{"formula": "the reaction SiH2CH2CHCH2* → SiHCH2CHCH2* + H* on Ni-terminated δ-Ni2Si(100) (axes b < a < c)", "xc": "harmonic transition-state theory on RPBE//rev-vdW-DF2", "log10 of the forward rate coefficient in s⁻¹ at 200 °C": 9.5, "log10 of the forward rate coefficient in s⁻¹ at 300 °C": 10.2, "log10 of the forward rate coefficient in s⁻¹ at 400 °C": 10.7, "log10 of the site-normalized backward rate constant in s⁻¹ at unit coverages, 300 °C": 12.8}
{"formula": "loss of one Cl atom from adsorbed SiHCl3 to the Mo(111) surface, leaving SiHCl2* and Cl*", "xc": "harmonic transition-state theory on r2SCAN+rVV10//rev-vdW-DF2", "remark": "the same calculation in rev-vdW-DF2 missed its lab check on barriers; it probably has a faster way to split; the saddle is mainly another motion than the bond's breaking", "log10 of the forward rate coefficient in s⁻¹ at 200 °C": 10.2, "log10 of the forward rate coefficient in s⁻¹ at 300 °C": 10.6, "log10 of the forward rate coefficient in s⁻¹ at 400 °C": 10.9, "log10 of the site-normalized backward rate constant in s⁻¹ at unit coverages, 300 °C": -16.9, "log10 of the probability of reaction per surface impingement from the gas at 300 °C": 0.0}
{"formula": "transformation of surface-bound Mo(NH)Cl into surface-bound Mo(HCl)N on the Mo/N-terminated (001) facet of β-phase Mo2N", "xc": "harmonic transition-state theory on r2SCAN+rVV10//rev-vdW-DF2", "remark": "the same calculation in rev-vdW-DF2 missed its lab check on barriers; a lower path, on which other bonds change too, may exist; a much lower path may exist", "log10 of the forward rate coefficient in s⁻¹ at 200 °C": -21.2, "log10 of the forward rate coefficient in s⁻¹ at 300 °C": -15.1, "log10 of the forward rate coefficient in s⁻¹ at 400 °C": -10.7, "log10 of the reverse rate constant in s⁻¹ at 300 °C": 5.3}
{"formula": "the reaction Al(EtCp)Cl* → AlCl* + (EtCp)* on Al/Ni-terminated NiAl(110)", "xc": "harmonic transition-state theory on r2SCAN+rVV10//rev-vdW-DF2", "remark": "the same calculation in rev-vdW-DF2 missed its lab check on barriers; the saddle has no imaginary mode on a rigid slab", "log10 of the forward rate coefficient in s⁻¹ at 200 °C": 8.0, "log10 of the forward rate coefficient in s⁻¹ at 300 °C": 8.7, "log10 of the forward rate coefficient in s⁻¹ at 400 °C": 9.3, "log10 of the site-normalized backward rate constant in s⁻¹ at unit coverages, 300 °C": 9.7}
{"formula": "the reaction NH3* + Br* → NH2* + HBr* on Si-terminated C49-TiSi2(021) (axes a < c < b)", "xc": "harmonic transition-state theory on RPBE//rev-vdW-DF2", "log10 of the forward reaction rate per site in s⁻¹ at unit coverages and 200 °C": 4.5, "log10 of the forward reaction rate per site in s⁻¹ at unit coverages and 300 °C": 6.0, "log10 of the forward reaction rate per site in s⁻¹ at unit coverages and 400 °C": 7.1, "log10 of the site-normalized backward rate constant in s⁻¹ at unit coverages, 300 °C": 8.9}
{"formula": "surface reaction CHCHCCHCHC(ads) + O(ads) → CCHCHCCHC(ads) + OH(ads) on Ru(10-11)", "xc": "harmonic transition-state theory on optB88-vdW//rev-vdW-DF2", "remark": "the same calculation in rev-vdW-DF2 missed its lab check on barriers", "log10 of the forward reaction rate per site in s⁻¹ at unit coverages and 200 °C": -1.6, "log10 of the forward reaction rate per site in s⁻¹ at unit coverages and 300 °C": 0.9, "log10 of the forward reaction rate per site in s⁻¹ at unit coverages and 400 °C": 2.8, "log10 of the site-normalized backward rate constant in s⁻¹ at unit coverages, 300 °C": 1.6}
{"formula": "reaction Rh(acac)3* → Rh(CH3C(O)CHC(CH2)O)(acac)2* + H* on Rh(111) precovered with 1.3 acac per nm²", "case": "1.57 nm² cell, acac: acetylacetonate", "xc": "harmonic transition-state theory on RPBE//rev-vdW-DF2", "remark": "may be too fast, as any rise to the separated fragments isn't counted; the reactant is unbound in this method, so this means little", "log10 of the forward rate coefficient in s⁻¹ at 200 °C": 8.7, "log10 of the forward rate coefficient in s⁻¹ at 300 °C": 9.4, "log10 of the forward rate coefficient in s⁻¹ at 400 °C": 10.0}
{"formula": "the reaction Ir(MeCp)(chd)* + H* → Ir(chd)* + MeCpH* on Ir(211)", "case": "MeCpH: 1-methylcyclopentadiene, chd: 1,3-cyclohexadiene", "xc": "harmonic transition-state theory on RPBE//rev-vdW-DF2", "remark": "the saddle is only one stage's, and another may be higher; DFT didn't follow the whole path", "log10 of the forward reaction rate per site in s⁻¹ at unit coverages and 200 °C": -14.1, "log10 of the forward reaction rate per site in s⁻¹ at unit coverages and 300 °C": -9.4, "log10 of the forward reaction rate per site in s⁻¹ at unit coverages and 400 °C": -6.1, "log10 of the site-normalized backward rate constant in s⁻¹ at unit coverages, 300 °C": -20.0}
{"formula": "the reaction TiF4* → TiF3* + F* on Al-terminated γ-TiAl(110)", "xc": "harmonic transition-state theory on RPBE//rev-vdW-DF2", "log10 of the forward rate coefficient in s⁻¹ at 200 °C": 3.0, "log10 of the forward rate coefficient in s⁻¹ at 300 °C": 4.8, "log10 of the forward rate coefficient in s⁻¹ at 400 °C": 6.1, "log10 of the probability of reaction per surface impingement from the gas at 300 °C": -0.5}
{"formula": "decomposition of chemisorbed or physisorbed SiH3CH2CHCH2 to surface-bound SiH2CH2CHCH2 and H on Ni/Si-terminated NiSi(111)", "xc": "harmonic transition-state theory on rev-vdW-DF2", "remark": "this method missed its lab check on barriers", "log10 of the forward rate coefficient in s⁻¹ at 200 °C": 9.8, "log10 of the forward rate coefficient in s⁻¹ at 300 °C": 10.1, "log10 of the forward rate coefficient in s⁻¹ at 400 °C": 10.3, "log10 of the site-normalized backward rate constant in s⁻¹ at unit coverages, 300 °C": 2.4, "log10 of the probability of reaction per surface impingement from the gas at 300 °C": 0.0}
{"formula": "the reaction CoCp(CO)2* + O* → Co(cyclo[CCHCHCHCH])(CO)2* + OH* on Co(0001)", "xc": "harmonic transition-state theory on r2SCAN+rVV10//rev-vdW-DF2", "remark": "the same calculation in rev-vdW-DF2 missed its lab check on barriers; its magnetic state may differ from rev-vdW-DF2's", "log10 of the forward reaction rate per site in s⁻¹ at unit coverages and 200 °C": 3.4, "log10 of the forward reaction rate per site in s⁻¹ at unit coverages and 300 °C": 5.1, "log10 of the forward reaction rate per site in s⁻¹ at unit coverages and 400 °C": 6.3, "log10 of the site-normalized backward rate constant in s⁻¹ at unit coverages, 300 °C": 4.9}
{"formula": "elementary step CH2OH* → CH2* + OH* on IrAl(110) with mixed Al/Ir termination", "xc": "harmonic transition-state theory on optB88-vdW//rev-vdW-DF2", "remark": "the same calculation in rev-vdW-DF2 missed its lab check on barriers", "log10 of the forward rate coefficient in s⁻¹ at 200 °C": 9.3, "log10 of the forward rate coefficient in s⁻¹ at 300 °C": 10.0, "log10 of the forward rate coefficient in s⁻¹ at 400 °C": 10.5, "log10 of the site-normalized backward rate constant in s⁻¹ at unit coverages, 300 °C": 6.7}
{"formula": "WOF4_ads + BH2_ads → WOF3_ads + BH2F_ads over W(110)", "xc": "harmonic transition-state theory on RPBE//rev-vdW-DF2", "log10 of the forward reaction rate per site in s⁻¹ at unit coverages and 200 °C": 3.0, "log10 of the forward reaction rate per site in s⁻¹ at unit coverages and 300 °C": 4.6, "log10 of the forward reaction rate per site in s⁻¹ at unit coverages and 400 °C": 5.8, "log10 of the site-normalized backward rate constant in s⁻¹ at unit coverages, 300 °C": -0.9}
{"formula": "reaction B2* → 2 B* on Si-terminated NiSi2(111)", "xc": "harmonic transition-state theory on r2SCAN+rVV10//rev-vdW-DF2", "remark": "the same calculation in rev-vdW-DF2 missed its lab check on barriers", "log10 of the forward rate coefficient in s⁻¹ at 200 °C": -7.0, "log10 of the forward rate coefficient in s⁻¹ at 300 °C": -3.5, "log10 of the forward rate coefficient in s⁻¹ at 400 °C": -1.0, "log10 of the site-normalized backward rate constant in s⁻¹ at unit coverages, 300 °C": 9.6}
{"formula": "breakdown of CH3NH already adsorbed on copper (111) into CH3* and NH*", "xc": "harmonic transition-state theory on rev-vdW-DF2", "remark": "this method missed its lab check on barriers", "log10 of the forward rate coefficient in s⁻¹ at 200 °C": -3.9, "log10 of the forward rate coefficient in s⁻¹ at 300 °C": -1.0, "log10 of the forward rate coefficient in s⁻¹ at 400 °C": 1.2, "log10 of the site-normalized backward rate constant in s⁻¹ at unit coverages, 300 °C": 2.3}
{"formula": "elementary step cyclo[C(CH2CH3)(SiH)CHCHCHCH]* → C5H4Et* + SiH* on the silicon-terminated CoSi2(111) surface", "xc": "harmonic transition-state theory on RPBE//rev-vdW-DF2", "remark": "the barrier may be too low, as DFT didn't follow the whole path", "log10 of the forward rate coefficient in s⁻¹ at 200 °C": 4.0, "log10 of the forward rate coefficient in s⁻¹ at 300 °C": 5.4, "log10 of the forward rate coefficient in s⁻¹ at 400 °C": 6.4, "log10 of the site-normalized backward rate constant in s⁻¹ at unit coverages, 300 °C": 4.9}
{"formula": "H atom transfer from adsorbed CH3CH2CH2CH3 to the Si-terminated NbSi2(10-12) surface, leaving CH3CH2CH2CH2*", "xc": "harmonic transition-state theory on r2SCAN+rVV10//rev-vdW-DF2", "remark": "the same calculation in rev-vdW-DF2 missed its lab check on barriers; the surface itself rearranges", "log10 of the forward rate coefficient in s⁻¹ at 200 °C": 1.4, "log10 of the forward rate coefficient in s⁻¹ at 300 °C": 3.2, "log10 of the forward rate coefficient in s⁻¹ at 400 °C": 4.4, "log10 of the site-normalized backward rate constant in s⁻¹ at unit coverages, 300 °C": -0.5, "log10 of the probability of reaction per surface impingement from the gas at 300 °C": -9.0}
{"formula": "CHCHCCH* → C2H2* + CHC* on Si-terminated IrSi(011) (b < a < c)", "xc": "harmonic transition-state theory on rev-vdW-DF2", "remark": "this method missed its lab check on barriers", "log10 of the forward rate coefficient in s⁻¹ at 200 °C": -9.9, "log10 of the forward rate coefficient in s⁻¹ at 300 °C": -5.8, "log10 of the forward rate coefficient in s⁻¹ at 400 °C": -2.9, "log10 of the site-normalized backward rate constant in s⁻¹ at unit coverages, 300 °C": 1.9}
{"formula": "elementary step AlH3* + CuCl* → AlH3Cl* + Cu* on Al-terminated θ-CuAl2(001)", "xc": "harmonic transition-state theory on r2SCAN+rVV10//rev-vdW-DF2", "remark": "the same calculation in rev-vdW-DF2 missed its lab check on barriers; the saddle is only one stage's, and another may be higher; DFT didn't follow the whole path", "log10 of the forward reaction rate per site in s⁻¹ at unit coverages and 200 °C": 9.8, "log10 of the forward reaction rate per site in s⁻¹ at unit coverages and 300 °C": 10.4, "log10 of the forward reaction rate per site in s⁻¹ at unit coverages and 400 °C": 10.9}
{"formula": "dissociation of adsorbed SiCH2CHCH2 into adsorbed CH2CHCH2 and Si on Co/Si-terminated CoSi(100)", "xc": "harmonic transition-state theory on r2SCAN+rVV10//rev-vdW-DF2", "remark": "the same calculation in rev-vdW-DF2 missed its lab check on barriers; the slab's lower magnetic state isn't used", "log10 of the forward rate coefficient in s⁻¹ at 200 °C": 4.5, "log10 of the forward rate coefficient in s⁻¹ at 300 °C": 5.9, "log10 of the forward rate coefficient in s⁻¹ at 400 °C": 6.9, "log10 of the site-normalized backward rate constant in s⁻¹ at unit coverages, 300 °C": 5.7}
{"formula": "I atom transfer from adsorbed SiIN(CH3)2 to the Si-terminated (112) surface of tetragonal MoSi2, leaving SiN(CH3)2*", "xc": "harmonic transition-state theory on RPBE//rev-vdW-DF2", "log10 of the forward rate coefficient in s⁻¹ at 200 °C": 11.3, "log10 of the forward rate coefficient in s⁻¹ at 300 °C": 11.5, "log10 of the forward rate coefficient in s⁻¹ at 400 °C": 11.6, "log10 of the site-normalized backward rate constant in s⁻¹ at unit coverages, 300 °C": 8.9}
{"formula": "loss of one H atom from adsorbed CH3CH(C)NCHC to the Ni(111) surface, leaving CH3C(C)NCHC* and H*", "xc": "harmonic transition-state theory on RPBE//rev-vdW-DF2", "log10 of the forward rate coefficient in s⁻¹ at 200 °C": 7.1, "log10 of the forward rate coefficient in s⁻¹ at 300 °C": 8.2, "log10 of the forward rate coefficient in s⁻¹ at 400 °C": 8.9, "log10 of the site-normalized backward rate constant in s⁻¹ at unit coverages, 300 °C": 2.4}
{"formula": "reaction Ti(CH3CH(CH3)O)2* → Ti(CH3CH(CH3)O)* + CH3CH(CH3)O* on Al-terminated Al3Ti(110)", "xc": "harmonic transition-state theory on RPBE//rev-vdW-DF2", "remark": "the program warned about an electronic state", "log10 of the forward rate coefficient in s⁻¹ at 200 °C": 2.2, "log10 of the forward rate coefficient in s⁻¹ at 300 °C": 4.0, "log10 of the forward rate coefficient in s⁻¹ at 400 °C": 5.4, "log10 of the site-normalized backward rate constant in s⁻¹ at unit coverages, 300 °C": 7.2}
{"formula": "the reaction Ti(N(CH3)2)2(Cp)* → Ti(N(CH3)2)2* + (Cp)* on Si-terminated TiSi(210) (axes b < c < a)", "xc": "harmonic transition-state theory on optB88-vdW//rev-vdW-DF2", "remark": "the same calculation in rev-vdW-DF2 missed its lab check on barriers; the saddle has no imaginary mode on a rigid slab; the surface itself rearranges; DFT didn't follow the whole path", "log10 of the forward rate coefficient in s⁻¹ at 200 °C": 6.0, "log10 of the forward rate coefficient in s⁻¹ at 300 °C": 7.4, "log10 of the forward rate coefficient in s⁻¹ at 400 °C": 8.4, "log10 of the site-normalized backward rate constant in s⁻¹ at unit coverages, 300 °C": 8.1}
{"formula": "HfH* → Hf* + H* step on the (100) surface of HfN with mixed Hf/N termination", "xc": "harmonic transition-state theory on optB88-vdW//rev-vdW-DF2", "remark": "the same calculation in rev-vdW-DF2 missed its lab check on barriers; the program warned about an electronic state", "log10 of the forward rate coefficient in s⁻¹ at 200 °C": 3.8, "log10 of the forward rate coefficient in s⁻¹ at 300 °C": 5.5, "log10 of the forward rate coefficient in s⁻¹ at 400 °C": 6.6, "log10 of the site-normalized backward rate constant in s⁻¹ at unit coverages, 300 °C": 10.4}
{"formula": "reaction HCl* + O* → OH* + Cl* on Al-terminated Al3Ta(110)", "xc": "harmonic transition-state theory on optB88-vdW//rev-vdW-DF2", "remark": "the same calculation in rev-vdW-DF2 missed its lab check on barriers; no saddle, as the path falls straight to the products", "log10 of the forward reaction rate per site in s⁻¹ at unit coverages and 200 °C": 13.0, "log10 of the forward reaction rate per site in s⁻¹ at unit coverages and 300 °C": 12.9, "log10 of the forward reaction rate per site in s⁻¹ at unit coverages and 400 °C": 12.7, "log10 of the site-normalized backward rate constant in s⁻¹ at unit coverages, 300 °C": 4.3}
{"formula": "decomposition of chemisorbed or physisorbed AlH(CH3)2Cl to surface-bound Al(CH3)2Cl and H on Al/Sc-terminated Al3Sc(111)", "xc": "harmonic transition-state theory on optB88-vdW//rev-vdW-DF2", "remark": "the same calculation in rev-vdW-DF2 missed its lab check on barriers", "log10 of the forward rate coefficient in s⁻¹ at 200 °C": 11.2, "log10 of the forward rate coefficient in s⁻¹ at 300 °C": 11.4, "log10 of the forward rate coefficient in s⁻¹ at 400 °C": 11.6, "log10 of the site-normalized backward rate constant in s⁻¹ at unit coverages, 300 °C": 9.7}
{"formula": "CH3N* dissociation to CH3* + N* over Si-terminated HfSi(210) (lattice constants b < c < a)", "xc": "harmonic transition-state theory on RPBE//rev-vdW-DF2", "log10 of the forward rate coefficient in s⁻¹ at 200 °C": -4.1, "log10 of the forward rate coefficient in s⁻¹ at 300 °C": -1.0, "log10 of the forward rate coefficient in s⁻¹ at 400 °C": 1.2, "log10 of the site-normalized backward rate constant in s⁻¹ at unit coverages, 300 °C": 2.2}
{"formula": "the reaction TaF5* → TaF4* + F* on Si-terminated TaSi2(10-12)", "xc": "harmonic transition-state theory on optB88-vdW//rev-vdW-DF2", "remark": "the same calculation in rev-vdW-DF2 missed its lab check on barriers; the barrier may be too low, as DFT didn't follow the whole path", "log10 of the forward rate coefficient in s⁻¹ at 200 °C": 7.1, "log10 of the forward rate coefficient in s⁻¹ at 300 °C": 7.9, "log10 of the forward rate coefficient in s⁻¹ at 400 °C": 8.5, "log10 of the site-normalized backward rate constant in s⁻¹ at unit coverages, 300 °C": 5.7, "log10 of the probability of reaction per surface impingement from the gas at 300 °C": -1.2}